First-principles data

compound  space group  case  functional  remark  result
sapphire (alumina)  -  Fe at an interstitial site (Fe_i), in the q = +2 charge state  r²SCAN  such values missed their lab check; the ground state's spin is unsure  initial-state contribution to the O 1s XPS binding-energy shift from the pristine crystal, averaged over 6 atoms 2.0 Å from the defect centre 1.65 eV; initial-state O 1s core-level binding energy shift relative to the pristine crystal for an atom 3.3 Å from the defect center 0.80 eV
monoclinic HfO2  P21/c  Si on Hf's site next to Sr on Hf's site, charge -2  r²SCAN  such values missed their lab check  initial-state O 1s BE shift vs. pristine bulk (one atom at 3.1 Å from the defect center, lower-valued of 2 distinct environments there) -0.90 eV; O 1s BE(defective) − BE(pristine), initial state only, single atom, higher-valued of 2 kinds of site at 3.1 Å from the defect centre -0.81 eV; initial-state O 1s core-level binding energy shift relative to the pristine crystal for an atom 3.6 Å from the defect center -0.75 eV; initial-state O 1s core-level binding energy shift relative to the pristine crystal for an atom 3.7 Å from the defect center -0.12 eV; initial-state O 1s core-level binding energy shift relative to the pristine crystal for an atom 3.8 Å from the defect center -1.34 eV; initial-state O 1s core-level binding energy shift relative to the pristine crystal for an atom 3.9 Å from the defect center -0.79 eV
ZrSiO4  I41/amd  vacancy of O next to a vacancy of Zr, charge 0  r²SCAN  such values missed their lab check  initial-state O 1s core-level binding energy shift relative to the pristine crystal for an atom 3.0 Å from the defect center 2.42 eV; initial-state O 1s BE shift vs. pristine bulk (one atom at 3.3 Å from the defect center, lower-valued of 2 distinct environments there) -1.20 eV; initial-state ΔEB(O 1s) w.r.t. perfect crystal (avg. of 2 atoms at r = 3.3 Å from defect center, higher-valued of 2 site types at this r) 0.05 eV; initial-state Si 2p core-level binding energy shift relative to the pristine crystal for an atom 3.3 Å from the defect center 0.27 eV; initial-state contribution to the O 1s XPS binding-energy shift from the pristine crystal, averaged over 2 atoms 3.4 Å from the defect centre -0.06 eV; initial-state Si 2p core-level binding energy shift relative to the pristine crystal for an atom 3.5 Å from the defect center 0.51 eV
HZO  Pc, No. 7  substitutional Al impurity at the Hf site neighboring a substitutional Sr impurity at the Hf site (AlHf–SrHf), polar orthorhombic phase, alternating Hf/Zr (001) layers, charge state -3  r²SCAN  such values missed their lab check  initial-state O 1s core-level binding energy shift relative to the pristine crystal for an atom 1.2 Å from the defect center -1.00 eV; initial-state O 1s core-level binding energy shift relative to the pristine crystal for an atom 1.8 Å from the defect center -0.37 eV; initial-state O 1s core-level binding energy shift relative to the pristine crystal for an atom 2.3 Å from the defect center -0.56 eV; initial-state O 1s core-level binding energy shift relative to the pristine crystal for an atom 2.7 Å from the defect center -0.78 eV; initial-state O 1s core-level binding energy shift relative to the pristine crystal for an atom 2.8 Å from the defect center -0.74 eV; initial-state contribution to the O 1s XPS binding-energy shift from the pristine crystal, averaged over 2 atoms 2.9 Å from the defect centre -0.58 eV
tetragonal strontium titanate  -  substitutional Al impurity at the Ti site neighboring a substitutional Nb impurity at the Ti site (AlTi–NbTi), in the q = 0 charge state  r²SCAN  such values missed their lab check  initial-state O 1s core-level binding energy shift relative to the pristine crystal for an atom 0.0 Å from the defect center 0.06 eV; initial-state contribution to the O 1s XPS binding-energy shift from the pristine crystal, averaged over 3 atoms 2.7 Å from the defect centre -0.19 eV; initial-state O 1s BE shift vs. pristine bulk (one atom at 2.8 Å from the defect center, lower-valued of 2 distinct environments there) -0.18 eV; initial-state ΔEB(O 1s) w.r.t. perfect crystal (avg. of 4 atoms at r = 2.8 Å from defect center, higher-valued of 2 site types at this r) 0.21 eV; initial-state O 1s BE shift vs. pristine bulk (one atom at 3.9 Å from the defect center, lower-valued of 2 distinct environments there) -0.16 eV; O 1s BE(defective) − BE(pristine), initial state only, single atom, higher-valued of 2 kinds of site at 3.9 Å from the defect centre 0.12 eV
β-Ga2O3  C2/m  N on O's site next to S on O's site, charge -1, on the O site with 4 Ga at 1.87 to 2.07 Å and the O site with 3 Ga at 1.84 to 1.94 Å  r²SCAN  such values missed their lab check  initial-state contribution to the O 1s XPS binding-energy shift from the pristine crystal, averaged over 2 atoms 2.4 Å from the defect centre -0.81 eV; initial-state O 1s core-level binding energy shift relative to the pristine crystal for an atom 2.8 Å from the defect center -0.34 eV; initial-state contribution to the O 1s XPS binding-energy shift from the pristine crystal, averaged over 2 atoms 3.8 Å from the defect centre -0.49 eV; initial-state contribution to the O 1s XPS binding-energy shift from the pristine crystal, averaged over 2 atoms 3.9 Å from the defect centre -0.45 eV
monoclinic zirconia  -  substitutional Ga impurity at the Zr site neighboring an O-site vacancy (GaZr–VO), charge state -3, at the O site coordinated by 3 Zr at 2.05–2.16 Å  r²SCAN  such values missed their lab check  oxygen 1s initial-state chemical shift in binding energy, referenced to the perfect lattice, for the atom with the 4th highest value among 4 distinct kinds lying 3.3 Å from the centre of the defect -1.00 eV; initial-state O 1s core-level binding energy shift relative to pristine bulk for an atom 3.3 Å from the defect center (3rd highest value among 4 inequivalent site types at that distance) -0.44 eV; oxygen 1s initial-state chemical shift in binding energy, referenced to the perfect lattice, for the atom with the 2nd highest value among 4 distinct kinds lying 3.3 Å from the centre of the defect -0.36 eV; initial-state O 1s core-level binding-energy shift relative to the perfect crystal (single atom 3.3 Å from the defect center, highest value among 4 inequivalent sites at that distance) -0.26 eV; initial-state O 1s BE shift vs. pristine bulk (one atom at 3.5 Å from the defect center, lower-valued of 2 distinct environments there) -1.15 eV; O 1s BE(defective) − BE(pristine), initial state only, single atom, higher-valued of 2 kinds of site at 3.5 Å from the defect centre -0.36 eV
rutile (titanium dioxide)  -  substitutional F impurity at the O site neighboring a Ti-site vacancy (FO–VTi), in the q = -3 charge state  r²SCAN  such values missed their lab check  initial-state contribution to the O 1s XPS binding-energy shift from the pristine crystal, averaged over 2 atoms 3.6 Å from the defect centre 0.04 eV; initial-state O 1s core-level binding energy shift relative to the pristine crystal for an atom 3.7 Å from the defect center -0.12 eV
cubic scandium oxide  Ia-3, No. 206  substitutional N impurity at the O site neighboring a Sc-site vacancy (NO–VSc), charge state +2, at the Sc site coordinated by 6 O at 2.08–2.16 Å  r²SCAN  such values missed their lab check  initial-state O 1s core-level binding energy shift relative to the pristine crystal for an atom 3.3 Å from the defect center 0.67 eV; initial-state O 1s core-level binding energy shift relative to the pristine crystal for an atom 3.4 Å from the defect center 0.52 eV; initial-state O 1s core-level binding energy shift relative to the pristine crystal for an atom 3.8 Å from the defect center 0.51 eV; initial-state contribution to the O 1s XPS binding-energy shift from the pristine crystal, averaged over 2 atoms 5.0 Å from the defect centre 0.64 eV; initial-state O 1s core-level binding energy shift relative to the pristine crystal for an atom 5.2 Å from the defect center 0.63 eV
hexagonal La2O3  P-3m1  Ge on La's site next to a vacancy of La, charge -2  r²SCAN  such values missed their lab check  initial-state contribution to the O 1s XPS binding-energy shift from the pristine crystal, averaged over 2 atoms 4.3 Å from the defect centre -0.54 eV; initial-state O 1s core-level binding energy shift relative to the pristine crystal for an atom 4.6 Å from the defect center -0.50 eV; initial-state O 1s core-level binding energy shift relative to the pristine crystal for an atom 4.9 Å from the defect center -0.14 eV; initial-state O 1s core-level binding energy shift relative to the pristine crystal for an atom 5.2 Å from the defect center -0.47 eV
alpha-quartz SiO2  P3221  Mg on Si's site next to interstitial Na, charge -1  r²SCAN  such values missed their lab check  initial-state O 1s core-level binding energy shift relative to the pristine crystal for an atom 1.6 Å from the defect center -2.90 eV; initial-state O 1s core-level binding energy shift relative to the pristine crystal for an atom 1.7 Å from the defect center -2.90 eV; initial-state O 1s core-level binding energy shift relative to the pristine crystal for an atom 1.9 Å from the defect center -3.01 eV; initial-state Si 2p core-level binding energy shift relative to the pristine crystal for an atom 2.8 Å from the defect center -1.57 eV; initial-state O 1s core-level binding energy shift relative to the pristine crystal for an atom 2.9 Å from the defect center -0.73 eV; initial-state Si 2p core-level binding energy shift relative to the pristine crystal for an atom 2.9 Å from the defect center -1.65 eV
magnesium oxide  -  substitutional Pt impurity at the Mg site (PtMg), in the q = +2 charge state  r²SCAN  such values missed their lab check  initial-state contribution to the O 1s XPS binding-energy shift from the pristine crystal, averaged over 6 atoms 2.0 Å from the defect centre 2.27 eV
quartz-type germanium dioxide  -  substitutional Al impurity at the Ge site neighboring a substitutional P impurity at the Ge site (AlGe–PGe), in the q = 0 charge state  r²SCAN  such values missed their lab check  initial-state O 1s BE shift vs. pristine bulk (one atom at 2.9 Å from the defect center, lower-valued of 2 distinct environments there) -1.30 eV; O 1s BE(defective) − BE(pristine), initial state only, single atom, higher-valued of 2 kinds of site at 2.9 Å from the defect centre 0.12 eV; initial-state Ge 2p core-level binding energy shift relative to the pristine crystal for an atom 3.5 Å from the defect center 0.47 eV; initial-state Ge 2p core-level binding energy shift relative to the pristine crystal for an atom 3.6 Å from the defect center -0.47 eV; initial-state Ge 2p core-level binding energy shift relative to the pristine crystal for an atom 3.8 Å from the defect center 0.47 eV; initial-state Ge 2p core-level binding energy shift relative to the pristine crystal for an atom 3.9 Å from the defect center -0.47 eV